Computed values

| Crystal | Symmetry | Case | Functional | Result |
|---|---|---|---|---|
| ordered ZnZr$_{0.5}$Ti$_{0.5}$ | P4mm, No. 99 | - | OFR2 | formation energy per atom -0.15 eV per atom |
| β-AlLi | - | +2.25% (110) biaxial strain, out-of-plane dimension fixed | DFT (LDA) | density of states N(E) averaged over approximately E$_F$ ± 0.2 eV 0.202 states/eV per atom; average electron speed at the Fermi level 5.532 10⁵ m/s |
| ZnMgBa$_6$O$_8$ | R32, No. 155 | - | DFT-PBEsol | lowest zone-centre optic mode frequency (negative when imaginary) 55.98 1/cm |
| sylvanite AgAuTe$_4$ | - | - | DFT-PBEsol | Hill shear modulus 21.94 GPa; Young's modulus (Voigt–Reuss–Hill average) 54.93 GPa; Poisson's ratio ν$_H$ in the Hill approximation 0.252; longitudinal wave speed c$_L$ in a polycrystal 2.807 km/s; transverse elastic wave velocity in the polycrystal 1.617 km/s; Debye temperature from elastic constants 178.5 K |